Calculated properties

Q: What does r2SCAN meta-GGA give for ZrIrPdCu (space group Pmmm)?
A: The real part of the relative permittivity at 633 nm is 22 and the imaginary relative permittivity (2nk) at 633 nm is 44.

Q: What does r2SCAN meta-GGA give for Au2BiPd5 (space group No. 139)?
A: The calculated band-gap energy (incl. SOC) is 0.00 eV.

Q: What does r²SCAN+rVV10 give for BaSe2Te (space group No. 10)?
A: The DOS effective mass md* of the conduction band is 0.33 m_0, the effective density of states in the conduction band at 300 K is 4.7e+18 cm^-3, the spacing of the two lowest CBs is 1.27 eV, the mh is 0.45 m_0, the hole DOS mass mdh is 0.75 m_0 and the effective density of states in the valence band at 300 K is 1.6e+19 cm^-3.

Task: estimate the r2SCAN meta-GGA result for Ru4ScZr3 (space group No. 47).
Answer: Vzz(Sc) -0.39 ×10²¹ V/m², (Vxx − Vyy)/Vzz at the Sc site 0.20, magnitude of e²qQ/h at the Sc site 2.05 MHz and frequency of the uppermost Sc NQR line 0.438 MHz

Task: estimate the r²SCAN+U shifted to the HSE06 gap result for CaF8Mn2Pb (space group No. 65).
Answer: static index of refraction (electronic only) 1.56, high-frequency relative permittivity 2.43, RI at 589 nm 1.58, double refraction at long wavelengths 0.024, birefringence at 589 nm 0.024 and V-number 46

Task: estimate the r²SCAN+rVV10 result for C8H5ClO3 (space group P21/c).
Answer: NN H–O separation 1.00 Å, NN C–H separation 1.08 Å, NN C–O separation 1.22 Å, dNN(C–C) 1.39 Å and NN C–Cl separation 1.73 Å

Task: estimate the r2SCAN meta-GGA result for Nb4Ti4Zn (space group No. 139).
Answer: imaginary part of the interband dielectric function at 3 eV 17 and imaginary part of the interband dielectric function at 5 eV 9.9

Q: What does r2SCAN meta-GGA give for GeNi7Pt4 (space group No. 8)?
A: The volume per atom is 12.6 Å³ per atom.

Q: What does HSE06 hybrid DFT give for CrMn3Na3S8 (space group No. 166)?
A: The calculated energy gap is 0.00 eV.

Task: estimate the r2SCAN meta-GGA result for Ca2PtZn2 (space group No. 15).
Answer: second-order elastic constant C46 6.6 GPa

Q: What does r²SCAN+rVV10 give for ClH2LuO2 (space group No. 62)?
A: The hole DOS mass mdh is 2.4 m_0, the effective density of states in the valence band at 300 K is 9.2e+19 cm^-3 and the energy separation between the two highest valence bands is 0.00 eV.

Q: What does r2SCAN meta-GGA give for CuMg3Pt4 (space group No. 123)?
A: The Drude plasma energy ħΩ_p is 5.98 eV, the RMS Fermi velocity is 9.13 ×10⁵ m/s, the ρ0 × λ is 13.2 ×10⁻¹⁶ Ω m², the minimum unscreened plasma frequency is 5.75 eV, the Drude plasma energy (maximum over directions) is 6.09 eV and the product of bulk resistivity and mean free path (ρ0λ) along the optimal axis is 13.0 ×10⁻¹⁶ Ω m².

Task: estimate the r2SCAN meta-GGA result for CaN8Si6 (space group No. 44).
Answer: ΔEf -1.26 eV/atom

Q: What does r2SCAN meta-GGA give for Ge3NiSc3 (space group No. 12)?
A: The average net Bader charge per Sc atom is 1.51 e, the average net Bader charge per Ni atom is -0.65 e and the average net Bader charge per Ge atom is -1.29 e.

Task: estimate the r2SCAN meta-GGA result for CsKSiF6 (space group P312).
Answer: calculated energy gap 7.20 eV

Task: estimate the r²SCAN+U result for Ca2Fe7MnO24Sr6 (space group No. 35).
Answer: ΔEf -2.26 eV/atom